Task: estimate the PBEsol result for MgLaRhSi2 (I-4m2).
Answer: bulk modulus 112 GPa

Task: estimate the MACE-MPA-0 (machine-learned potential) result for NbTiFe (Imma) (remark: doubtful: it relaxed to a cell whose proportions differ from the given one's by over 8%).
Answer: bulk modulus 170 GPa

Q: What does PET-OMat-S (machine-learned potential) give for NiPt3Co4 (C222)?
A: The bulk modulus is 146 GPa.

Task: estimate the PBEsol result for Ta3NbW2Ru2 (Pmm2).
Answer: bulk modulus 266 GPa

Task: estimate the PET-OMat-S (machine-learned potential) result for GeSi8C (R3m).
Answer: bulk modulus 89 GPa

Task: estimate the PBEsol result for ZrNbVN3 (Cm).
Answer: bulk modulus 293 GPa

Task: estimate the HSE06 result for LiSi2As3 (Imm2).
Answer: bulk modulus 58 GPa

Task: estimate the r²SCAN result for MgCd4Te5 (I-4m2).
Answer: bulk modulus 40 GPa

Q: What does MACE-MPA-0 (machine-learned potential) give for TaNi2Cu (P4/mmm) (remark: doubtful: the cell is unstable against strain in DFT)?
A: The bulk modulus is 185 GPa.

Task: estimate the PBEsol result for Nb7Au (P4/mmm).
Answer: bulk modulus 190 GPa

Q: What does EAM (force field) give for WNi2 (P6/mmm)?
A: The bulk modulus is 174 GPa.

Q: What does PET-OMat-S (machine-learned potential) give for MgNi2O3 (C2/m)?
A: The bulk modulus is 168 GPa.

Q: What does MACE-MPA-0 (machine-learned potential) give for Sr4Ga6O12Te (I-43m)?
A: The bulk modulus is 64 GPa.

Q: What does PET-OMAD-S+D3(BJ) (machine-learned potential) give for BeCdHg2Te4 (P-42m)?
A: The bulk modulus is 50 GPa.

Task: estimate the SevenNet-0 (machine-learned potential) result for RuMo5Al2 (P-4m2).
Answer: bulk modulus 241 GPa

Q: What does PBEsol give for Pb3S2BrCl (Cm)?
A: The bulk modulus is 19 GPa.